First-principles data

| compound | space group | system | functional | remark | result | experiment |
|---|---|---|---|---|---|---|
| 1T-niobium(IV) telluride | - | under uniaxial strain of -2.4% in the [11-20] direction, other dimensions fixed | rVV10 | - | theoretical bandgap 0.00 eV | unstrained NbTe2 (phase not stated): band gap 0 eV (metallic, no gap) |
| Rb2NaCoH6 | P-3m1 | - | PBEsol+DMFT | - | theoretical bandgap 1.76 eV | - |
| ordered Na<sub>0.5</sub>Li<sub>0.5</sub>RuO<sub>3</sub> | C2 | - | DFT (r2SCAN) | - | theoretical bandgap 0.00 eV | - |
| Sb3AsS3 | R-3m | +1.5% biaxial strain in the (0001) plane, other dimensions held | r2SCAN+D3(BJ) | - | density of states within about 0.4 eV of the Fermi energy 0.082 states/eV per atom; E(ε) − E(0) 4.497 meV/atom; mean in-plane stress σ<sub>∥</sub> (positive = tensile) 1.904 GPa | - |
| TaRh<sub>2</sub>Al | P4/mmm | uniaxial [110] strain of -3% | BEEF-vdW | - | mean atomic volume 14.7 Å^3/atom | - |
| LiZn2GaS4 | I-42m | -2.4% biaxial strain in the (100) plane | DFT (PBEsol) | - | E(ε) − E(0) 6.273 meV/atom; mean in-plane stress σ<sub>∥</sub> (positive = tensile) -2.025 GPa | - |
| BaSrTl2I6 | R3 | - | DFT (PBEsol) | doubtful | conduction-band effective mass 0.92 m0 | - |
| ordered In<sub>0.875</sub>Ga<sub>0.125</sub>Sb | P-4m2 | uniaxial [110] strain of +0.8% | DFT (r2SCAN) | - | mean atomic volume 34.5 Å^3/atom | - |
| Na<sub>2</sub>TlInBr<sub>4</sub> | P-1 | - | DFT (PBEsol) | - | conduction-band effective mass 0.35 m0 | - |
| C<sub>7</sub>H<sub>7</sub>BrN<sub>2</sub>S | P-1 | at 2 gigapascals | r2SCAN+D3(BJ) | doubtful | conduction-band effective mass 2.52 m0 | - |
| Ga<sub>2</sub>Se<sub>2</sub>Te | R3m | - | DFT (LDA) | - | heat of formation -0.36 eV per atom | - |
| Mg2AlSbN4 | Pmn21 | +0.75% uniaxial strain along [001] | hybrid DFT (HSE06) | - | conduction-band effective mass 0.25 m0 | - |